Relaxed structures from a DFT study of the reaction BH3(g) + Cl* → BH2* + HCl(g) (exchange with a surface group; the two bonds swap partners) at a surface Ge atom on Cl-covered Ge(110)

They can include metastable forms and reference structures, such as a clean host or a free molecule. Learned potentials proposed many of the starting structures, and made any amorphous part.

A slab (Cl12Ge60H12), relaxed in r2SCAN+rVV10 with the first 24 atoms held:
84
Lattice="12.0007 0 0 0 11.3144 0 0 0 25" pbc="T T F"
H 0 0.889 6
H 4 0.889 6
H 8.001 0.889 6
H 2 3.354 6
H 6 3.354 6
H 10.001 3.354 6
H 0 6.546 6
H 4 6.546 6
H 8.001 6.546 6
H 2 9.011 6
H 6 9.011 6
H 10.001 9.011 6
Ge 0 0 7.257
Ge 4 0 7.257
Ge 8.001 0 7.257
Ge 2 4.243 7.257
Ge 6 4.243 7.257
Ge 10.001 4.243 7.257
Ge 0 5.657 7.257
Ge 4 5.657 7.257
Ge 8.001 5.657 7.257
Ge 2 9.9 7.257
Ge 6 9.9 7.257
Ge 10.001 9.9 7.257
Ge 0 1.416 9.236
Ge 4 1.416 9.236
Ge 8 1.416 9.235
Ge 2 2.827 9.235
Ge 6 2.827 9.236
Ge 10 2.827 9.235
Ge 0 7.073 9.235
Ge 4 7.073 9.235
Ge 8 7.073 9.236
Ge 2 8.484 9.235
Ge 6 8.484 9.235
Ge 10.001 8.484 9.236
Ge 2 4.246 11.224
Ge 6 4.246 11.225
Ge 10 4.246 11.224
Ge 0 5.654 11.223
Ge 4 5.653 11.224
Ge 8 5.653 11.224
Ge 2 9.904 11.224
Ge 6 9.903 11.224
Ge 10 9.903 11.225
Ge 0 11.31 11.225
Ge 4 11.311 11.224
Ge 8 11.311 11.224
Ge 0 1.431 13.203
Ge 4 1.431 13.203
Ge 8.001 1.431 13.202
Ge 2 2.812 13.203
Ge 6.001 2.811 13.204
Ge 10 2.811 13.202
Ge 0 7.089 13.202
Ge 4 7.088 13.203
Ge 8 7.088 13.204
Ge 2 8.468 13.203
Ge 6 8.468 13.202
Ge 10 8.468 13.204
Ge 2 4.282 15.138
Ge 6 4.281 15.139
Ge 10.001 4.281 15.137
Ge -0.001 5.619 15.137
Ge 4 5.619 15.138
Ge 8 5.618 15.138
Ge 2 9.938 15.139
Ge 6 9.937 15.138
Ge 10 9.939 15.14
Ge 0 11.275 15.139
Ge 4 11.275 15.138
Ge 8 11.276 15.137
Cl 0.002 0.818 17.1
Cl 4.002 0.82 17.097
Cl 7.998 0.823 17.095
Cl 1.999 3.422 17.097
Cl 5.999 3.426 17.1
Cl 10.004 3.42 17.096
Cl 4 6.478 17.098
Cl 8.003 6.476 17.098
Cl 11.999 6.48 17.095
Cl 2.001 9.079 17.098
Cl 6.002 9.078 17.098
Cl 9.998 9.083 17.101

A slab (BCl11Ge60H14), relaxed in r2SCAN+rVV10 with the first 24 atoms held:
86
Lattice="12.0007 0 0 0 11.3144 0 0 0 25" pbc="T T F"
H 0 0.889 6
H 4 0.889 6
H 8.001 0.889 6
H 2 3.354 6
H 6 3.354 6
H 10.001 3.354 6
H 0 6.546 6
H 4 6.546 6
H 8.001 6.546 6
H 2 9.011 6
H 6 9.011 6
H 10.001 9.011 6
Ge 0 0 7.257
Ge 4 0 7.257
Ge 8.001 0 7.257
Ge 2 4.243 7.257
Ge 6 4.243 7.257
Ge 10.001 4.243 7.257
Ge 0 5.657 7.257
Ge 4 5.657 7.257
Ge 8.001 5.657 7.257
Ge 2 9.9 7.257
Ge 6 9.9 7.257
Ge 10.001 9.9 7.257
Ge 4.005 1.421 9.238
Ge 7.999 1.418 9.226
Ge 1.995 2.817 9.228
Ge 6.007 2.831 9.247
Ge 9.999 2.819 9.221
Ge 4 7.068 9.234
Ge 11.995 7.086 9.22
Ge 2.003 8.484 9.225
Ge 6.003 8.473 9.219
Ge 11.995 1.408 9.254
Ge 8.008 7.061 9.26
Ge 9.993 8.501 9.26
Ge 4.013 0.012 11.239
Ge 7.977 0.029 11.229
Ge 1.991 4.23 11.211
Ge 10.018 4.217 11.21
Ge 4 5.629 11.206
Ge 11.995 5.647 11.18
Ge 2.002 9.93 11.193
Ge 6.006 9.903 11.185
Ge 11.999 0.002 11.275
Ge 6.002 4.242 11.252
Ge 8.017 5.638 11.27
Ge 9.98 9.924 11.272
Ge 11.974 7.084 13.14
Ge 2.014 8.403 13.082
Ge 6.004 8.43 13.116
Ge 4 1.462 13.227
Ge 7.955 1.502 13.19
Ge 1.995 2.842 13.226
Ge 10.029 2.763 13.179
Ge 4.01 7.038 13.179
Ge 0.048 1.373 13.325
Ge 5.953 2.921 13.321
Ge 8.01 7.05 13.286
Ge 9.985 8.482 13.263
Ge 11.979 5.607 15.045
Ge 2.119 9.808 15.037
Ge 6.064 9.91 15.011
Ge 8.009 0.013 15.088
Ge 10 4.234 15.086
Ge 2.065 4.384 15.1
Ge 4.058 11.244 15.126
Ge 9.992 9.953 15.241
Ge 5.815 4.461 15.279
Ge 7.978 5.557 15.259
Ge 3.893 5.954 15.34
Ge 0.097 11.144 15.306
Cl 6.128 8.803 16.849
Cl 10.256 3.15 16.923
Cl 11.806 6.76 16.856
Cl 7.751 0.968 16.99
Cl 1.972 3.321 16.97
Cl 2.527 8.68 16.995
Cl 4.023 0.676 17.135
Cl 5.717 3.565 17.235
B 3.396 6.847 17.175
Cl 9.735 9.221 17.242
Cl 0.264 0.504 17.339
Cl 8.197 6.289 17.269
H 2.492 6.214 17.616
H 4.342 7.084 17.849

A slab (BCl12Ge60H15), relaxed in r2SCAN+rVV10 with the first 24 atoms held:
88
Lattice="12.0007 0 0 0 11.3144 0 0 0 27.5" pbc="T T F"
H 0 0.889 6
H 4 0.889 6
H 8.001 0.889 6
H 2 3.354 6
H 6 3.354 6
H 10.001 3.354 6
H 0 6.546 6
H 4 6.546 6
H 8.001 6.546 6
H 2 9.011 6
H 6 9.011 6
H 10.001 9.011 6
Ge 0 0 7.257
Ge 4 0 7.257
Ge 8.001 0 7.257
Ge 2 4.243 7.257
Ge 6 4.243 7.257
Ge 10.001 4.243 7.257
Ge 0 5.657 7.257
Ge 4 5.657 7.257
Ge 8.001 5.657 7.257
Ge 2 9.9 7.257
Ge 6 9.9 7.257
Ge 10.001 9.9 7.257
Ge 2 2.821 9.221
Ge 6 2.821 9.219
Ge 10 2.821 9.219
Ge 0 7.069 9.249
Ge 2 8.478 9.218
Ge 6 8.479 9.222
Ge 10.001 8.479 9.221
Ge 0 1.411 9.253
Ge 4 1.411 9.252
Ge 8 1.411 9.251
Ge 4 7.069 9.251
Ge 8.001 7.068 9.253
Ge 2 4.245 11.193
Ge 6 4.246 11.188
Ge 10.002 4.244 11.19
Ge 2 9.904 11.187
Ge 5.999 9.901 11.195
Ge 10 9.904 11.192
Ge 0 5.652 11.255
Ge 4 5.652 11.26
Ge 8.001 5.652 11.262
Ge 0.001 11.312 11.264
Ge 3.999 11.311 11.261
Ge 7.999 11.309 11.259
Ge 6 2.805 13.139
Ge 10.005 2.804 13.142
Ge 1.999 8.465 13.138
Ge 9.998 8.466 13.147
Ge 2.004 2.814 13.154
Ge 6.002 8.466 13.155
Ge 0.007 1.424 13.279
Ge 4 1.426 13.272
Ge 8.003 1.43 13.262
Ge 3.999 7.086 13.268
Ge 8 7.081 13.273
Ge 11.999 7.086 13.258
Ge 5.989 4.245 15.068
Ge 9.99 4.246 15.069
Ge 1.977 4.256 15.09
Ge 2.008 9.897 15.073
Ge 6.009 9.917 15.08
Ge 10.001 9.91 15.077
Ge 3.986 5.577 15.219
Ge 7.99 5.578 15.229
Ge 11.979 5.593 15.213
Ge 0.008 11.231 15.235
Ge 4.001 11.239 15.228
Ge 8.007 11.252 15.219
Cl 1.992 3.037 16.846
Cl 5.986 3.017 16.823
Cl 10.029 3.029 16.83
Cl 2.045 8.651 16.815
Cl 9.981 8.697 16.841
Cl 6.04 8.723 16.857
Cl 0.013 0.464 17.313
Cl 3.983 0.472 17.307
Cl 8.011 0.495 17.295
Cl 4.134 6.144 17.315
Cl 7.999 6.126 17.307
Cl 11.983 6.152 17.283
H 2.252 4.953 19.315
H 2.215 7.015 19.314
B 2.8 5.993 19.5
H 3.875 6.014 20.017

A slab (BCl11Ge60H14), relaxed in r2SCAN+rVV10 with the first 24 atoms held:
86
Lattice="12.0007 0 0 0 11.3144 0 0 0 27.5" pbc="T T F"
H 0 0.889 6
H 4 0.889 6
H 8.001 0.889 6
H 2 3.354 6
H 6 3.354 6
H 10.001 3.354 6
H 0 6.546 6
H 4 6.546 6
H 8.001 6.546 6
H 2 9.011 6
H 6 9.011 6
H 10.001 9.011 6
Ge 0 0 7.257
Ge 4 0 7.257
Ge 8.001 0 7.257
Ge 2 4.243 7.257
Ge 6 4.243 7.257
Ge 10.001 4.243 7.257
Ge 0 5.657 7.257
Ge 4 5.657 7.257
Ge 8.001 5.657 7.257
Ge 2 9.9 7.257
Ge 6 9.9 7.257
Ge 10.001 9.9 7.257
Ge 4.005 1.421 9.238
Ge 7.999 1.418 9.226
Ge 1.995 2.817 9.228
Ge 6.007 2.831 9.247
Ge 9.999 2.819 9.221
Ge 4 7.068 9.234
Ge 11.995 7.086 9.22
Ge 2.003 8.484 9.225
Ge 6.003 8.473 9.219
Ge 11.995 1.408 9.254
Ge 8.008 7.061 9.26
Ge 9.993 8.501 9.26
Ge 4.013 0.012 11.239
Ge 7.977 0.029 11.229
Ge 1.991 4.23 11.211
Ge 10.018 4.217 11.21
Ge 4 5.629 11.206
Ge 11.995 5.647 11.18
Ge 2.002 9.93 11.193
Ge 6.006 9.903 11.185
Ge 11.999 0.002 11.275
Ge 6.002 4.242 11.252
Ge 8.017 5.638 11.27
Ge 9.98 9.924 11.272
Ge 11.974 7.084 13.14
Ge 2.014 8.403 13.082
Ge 6.004 8.43 13.116
Ge 4 1.462 13.227
Ge 7.955 1.502 13.19
Ge 1.995 2.842 13.226
Ge 10.029 2.763 13.179
Ge 4.01 7.038 13.179
Ge 0.048 1.373 13.325
Ge 5.953 2.921 13.321
Ge 8.01 7.05 13.286
Ge 9.985 8.482 13.263
Ge 11.979 5.607 15.045
Ge 2.119 9.808 15.037
Ge 6.063 9.91 15.011
Ge 8.009 0.013 15.088
Ge 10 4.234 15.086
Ge 2.065 4.384 15.1
Ge 4.058 11.244 15.126
Ge 9.992 9.953 15.241
Ge 5.815 4.461 15.279
Ge 7.978 5.557 15.259
Ge 3.893 5.954 15.34
Ge 0.097 11.144 15.306
Cl 6.128 8.803 16.849
Cl 10.256 3.15 16.923
Cl 11.806 6.76 16.856
Cl 7.751 0.968 16.99
Cl 1.972 3.321 16.97
Cl 2.527 8.68 16.995
Cl 4.023 0.676 17.135
Cl 5.717 3.565 17.235
B 3.396 6.847 17.175
Cl 9.735 9.221 17.242
Cl 0.264 0.504 17.338
Cl 8.197 6.289 17.269
H 2.492 6.214 17.616
H 4.342 7.084 17.849
